r2SCAN gives one Br atom captured by the Mo monovacancy in orthorhombic molybdenum mononitride in Pnma (V_Mo-trapped Br, 5 Mo/6 N coordination, host N relaxed away from lattice sites, V_Mo formation counted, referenced to Br2(g) and pure Mo) (remark: not checked against measurements; the defect's cell may have distorted, which slightly raises its energy; the small cell strains the trapped impurity, raising its energy) a solution energy (without zero-point energy) of 6.46 eV and a solution energy (with zero-point energy) of 6.50 eV. r2SCAN+rVV10 predicts that one Ar atom in Ta3N5 in non-crystalline form (at the minimum-energy site of one simulation cell, centre 2.61 Å from the closest atom of the guest-free glass, closest contact Ar···N = 2.70 Å) (remark: not checked against measurements; a learned potential made the glass; bonds of the glass change) has a solution energy (from the free gas, negative if bound) of 1.15 eV and a zero-point correction to the solution energy of 0.03 eV. PBEsol on rescaled r2SCAN geometries predicts that an interstitial C atom (C_i) in orthorhombic nickel monosilicide in Pnma (ground-state site, C source: CH4, by-product: H2) (remark: not checked against measurements) has a solution energy (without zero-point energy) of 4.45 eV and a solution energy (with zero-point energy from r2SCAN) of 3.91 eV. PBE0-D3(BJ) on r2SCAN+rVV10 geometries gives one H2 molecule in Na2Si2O5 in non-crystalline form (at the minimum-energy site of one simulation cell, centre 2.57 Å from the closest atom of the guest-free glass, closest contact H···Na = 2.51 Å) (remark: not checked against measurements; a learned potential made the glass) a solution energy (from the free gas, negative if bound) of -0.22 eV. DD-PBE0 on r2SCAN geometries predicts that amorphous GeSe with one added Ru atom (q = +2, midgap Fermi level, mean over the most stable site in each supercell) (remark: not checked against measurements; a learned potential made the glass; the glass settled further in some cells) has a solution energy (against a free Ru atom) of -6.15 eV. optB86b-vdW on r2SCAN geometries gives substitutional Ca (Ca_Re) in hexagonal rhenium in P6_3/mmc (remark: not checked against measurements; may not be converged with the cell's size) a solution energy (against bulk Ca) of 3.78 eV. optB86b-vdW on r2SCAN geometries gives an Al atom occupying a Ni lattice site (Al_Ni) in cubic trinickel silicide in Pm-3m (remark: not checked against measurements) a solution energy (against bulk Al and bulk Ni) of -0.45 eV. optB86b-vdW on r2SCAN geometries predicts that a Re atom occupying a W lattice site (Re_W) in trigonal ditungsten carbide in P-31m (element-rich limits at μ_i = μ_i(pure element) or where a vacancy formation energy reaches zero, other compounds neglected) (remark: not checked against measurements) has a solution energy (W-rich, Re from bulk Re) of 0.51 eV and a solution energy (C-rich, Re from bulk Re) of 0.43 eV. PBEsol on r2SCAN geometries gives a Cr atom occupying a Ta lattice site (Cr_Ta) in hexagonal tantalum nitride in P-62m (most favorable crystallographically distinct site, rich conditions limited only by the pure elements or spontaneous vacancies, no other intermetallics or compounds included) (remark: not checked against measurements; may not be converged with the cell's size) a solution energy (Ta-rich, Cr from bulk Cr) of 1.84 eV and a solution energy (N-rich, Cr from bulk Cr) of -0.85 eV. r2SCAN predicts that amorphous As2Se3 with one added Mo atom (q = +2, midgap Fermi level, mean over the most stable site in each supercell) (remark: not checked against measurements; a learned potential made the glass; the guest binds to a flaw of the glass in some cells) has a solution energy (against bulk Mo) of 0.29 eV and a solution energy (against a free Mo atom) of -5.33 eV. DD-PBE0 on r2SCAN geometries predicts that amorphous ZnSnO3 with one added Co atom (q = +2, midgap Fermi level, mean over the most stable site in each supercell) (remark: not checked against measurements; a learned potential made the glass; charge or spin leaves the guest in some cells; an electronic state is unsure; this method may prefer other sites) has a solution energy (against a free Co atom) of -6.11 eV. r2SCAN+rVV10 on r2SCAN geometries gives amorphous Hf2Si2O5N2 with one added Mo atom (charge 0 e, most stable site in each amorphous cell, cell-averaged) (remark: not checked against measurements; a learned potential made the glass) a solution energy (against bulk Mo) of 2.95 eV and a solution energy (against a free Mo atom) of -3.03 eV. PBEsol on r2SCAN geometries predicts that amorphous TiN with one added Si atom (starting positions at the largest voids, after relaxation, mean over sites) (remark: not checked against measurements; a learned potential made the glass; the glass settled further at some sites) has a solution energy (against bulk Si) of 0.10 eV. RPBE on r2SCAN geometries gives a Sb atom occupying a Ru lattice site (Sb_Ru) in tetragonal intermetallic Ru2Al3 in I4/mmm (remark: not checked against measurements) a solution energy (against bulk Sb and bulk Ru) of 3.16 eV. PBE0-D3(BJ) on r2SCAN+rVV10 geometries predicts that one Kr atom in Si22C22O33H66 supercell representing low-k OSG (SiCOH) with one terminal methyl per Si (at the minimum-energy site of one simulation cell, centre 2.64 Å from the closest atom of the guest-free glass, closest contact Kr···H = 2.80 Å) (remark: not checked against measurements; the glass is a bond-switching model) has a solution energy (from the free gas, negative if bound) of -0.19 eV. r2SCAN gives substitutional Li (Li_Au) in cubic gold in Fm-3m (remark: not checked against measurements) a solution energy (against bulk Li) of -1.40 eV. DD-PBE0 on r2SCAN geometries predicts that an extra W atom in organosilicate glass (SiCOH) with two methyl groups to three Si (charge +1, Fermi level at mid-gap, mean over cells' lowest sites) (remark: not checked against measurements; the glass is a bond-switching model; this method may prefer other sites) has a solution energy (against a free W atom) of -2.20 eV. RPBE on r2SCAN geometries predicts that a Fe atom occupying a Hf lattice site (Fe_Hf) in cubic hafnium nitride in Fm-3m (remark: not checked against measurements) has a solution energy (against bulk Fe and bulk Hf) of 2.80 eV. PBEsol on rescaled r2SCAN geometries predicts that an interstitial O atom (O_i) in hexagonal niobium diboride in P6/mmm (most stable position, O coordination: 2 B, O source: O2(g)) (remark: not checked against measurements; the real crystal is probably full of vacancies, unlike this ideal one) has a solution energy (without zero-point energy) of 1.84 eV and a solution energy (with zero-point energy from r2SCAN) of 1.92 eV. RPBE on rescaled r2SCAN geometries predicts that one I atom captured by the Si monovacancy in orthorhombic iridium monosilicide in Pnma (6 Ir and 4 Si around I, counting Si vacancy formation relative to pure Si, I supplied by HI with loss of H2) (remark: not checked against measurements) has a solution energy (without zero-point energy) of 4.28 eV and a solution energy (with zero-point energy from r2SCAN) of 4.31 eV. optB86b-vdW on r2SCAN geometries predicts that an Ir atom occupying a vanadium lattice site (Ir_V) in hexagonal vanadium aluminum carbide in P6_3/mmc (remark: not checked against measurements) has a solution energy (against bulk Ir and bulk V) of 1.41 eV. DD-PBE0 on r2SCAN geometries predicts that an extra molybdenum atom in compacted amorphous SiO2 (charge 0 e, most stable site in each amorphous cell, cell-averaged) (remark: not checked against measurements; the glass is a bond-switching model) has a solution energy (against a free Mo atom) of -0.58 eV. PBEsol on rescaled r2SCAN geometries predicts that one B atom captured by the Nb monovacancy in tetragonal Nb4N3 (niobium nitride) in I4/mmm (B–vacancy complex on the most favourable inequivalent Nb site, 5-fold Nb coordination, with vacancy formation, B drawn from B2H6 giving off H2, Nb reservoir the pure element) (remark: not checked against measurements; a site further from the vacancy may bind it more) has a solution energy (without zero-point energy) of 1.23 eV and a solution energy (with zero-point energy from r2SCAN) of 0.91 eV. DD-PBE0 on r2SCAN geometries gives an extra Co atom in organosilicate glass (SiCOH) with CH2 as a quarter of its bridges (charge +1, Fermi level at mid-gap, mean over cells' lowest sites) (remark: not checked against measurements; the glass is a bond-switching model) a solution energy (against a free Co atom) of -1.10 eV. PBEsol on r2SCAN geometries predicts that an interstitial Ge atom (Ge_i) in tetragonal Ta4N3 (tantalum nitride) in I4/mmm (vacancy-ordered rock-salt structure) (remark: not checked against measurements) has a solution energy (against bulk Ge) of 4.21 eV. r2SCAN predicts that amorphous W36Si14N50 with one added K atom (starting positions at the largest voids, after relaxation, mean over sites) (remark: not checked against measurements; a learned potential made the glass; the glass settled further at some sites) has a solution energy (against bulk K) of -0.24 eV. optB86b-vdW on r2SCAN geometries gives a W atom occupying an Al lattice site (W_Al) in cubic intermetallic OsAl in Pm-3m (remark: not checked against measurements) a solution energy (against bulk W and bulk Al) of 0.20 eV. HSE06 on r2SCAN geometries gives interstitial Ag in a-SiCN:H with 39 at.% H (q = +2, midgap Fermi level, mean over the most stable site in each supercell) (remark: not checked against measurements; the glass is a bond-switching model; charge or spin leaves the guest in some cells; an electronic state is unsure) a solution energy (against a free Ag atom) of 2.12 eV. RPBE on r2SCAN geometries predicts that an interstitial Sn atom (Sn_i) in hexagonal tantalum disilicide in P6_222 (remark: not checked against measurements; it pushes an atom of Si off its site) has a solution energy (against bulk Sn) of 5.54 eV. PBEsol on r2SCAN geometries gives a Sn atom occupying a Si lattice site (Sn_Si) in hexagonal palladium silicide in P-62m (most stable of the symmetry-inequivalent sites) (remark: not checked against measurements) a solution energy (against bulk Sn and bulk Si) of 0.66 eV. RPBE on r2SCAN geometries predicts that a Zr atom occupying a Ti lattice site (Zr_Ti) in hexagonal pentatitanium trisilicide in P6_3/mcm (most favorable crystallographically distinct site, rich conditions limited only by the pure elements or spontaneous vacancies, no other intermetallics or compounds included) (remark: not checked against measurements) has a solution energy (Ti-rich, Zr from bulk Zr) of -0.13 eV and a solution energy (Si-rich, Zr from bulk Zr) of -1.33 eV. r2SCAN gives Re on Zr's site in ZrB2 in P6/mmm (rich limits set by the pure elements or spontaneous vacancies, ignoring other compounds) (remark: not checked against measurements; may not be converged with the cell's size) a solution energy (Zr-rich, Re from bulk Re) of 4.12 eV and a solution energy (B-rich, Re from bulk Re) of 0.92 eV.